Simulation summary

At the ωB97X-D3(BJ) level, the gas-phase oxidative addition NbCp(CO)3 + CH3OH → NbH(CH3O)Cp(CO)3 shows a Hirshfeld charge on the Nb in the first reactant of 0.40 e, a O-H distance (reacting bond in the second reactant) of 0.96 Å, a O-H Mayer bond order (reacting bond in the second reactant) of 0.98 and a Hirshfeld charge on the O in the second reactant of -0.26 e.